DFT results

## W on Ga's site near the interface of amorphous SiO2 on amorphous InGaZnO4 (model 2), 2.5 Å into the amorphous InGaZnO4 from interface 1
TASK results
remark: one site in one model; the glass itself may hold the carrier; includes a wider rearrangement of the stack; the same calculation in HSE06 missed its lab check
transition level above valence band of amorphous InGaZnO4 (+3/+2): 2.11 eV

## an O vacancy near the interface of amorphous Al2O3 on amorphous InGaZnO4, 5.1 Å into the amorphous InGaZnO4 from interface 2, at a site bonded to 2 In + 2 Zn
HSE results
remark: one site in one model; one charge is only metastable; the glass itself may hold the carrier; includes a wider rearrangement of the stack; not converged with the cell's size; a lower structure may be missing; this method missed its lab check
transition level above valence band of amorphous InGaZnO4 (+2/+1): 3.35 eV
transition level below conduction band of amorphous InGaZnO4 (+2/+1): -0.72 eV
transition level above valence band of amorphous Al2O3 (+2/+1): 3.27 eV
transition level below conduction band of amorphous Al2O3 (+2/+1): 2.17 eV
transition level above valence band of amorphous InGaZnO4 (+2/0): 2.68 eV
transition level below conduction band of amorphous InGaZnO4 (+2/0): -0.06 eV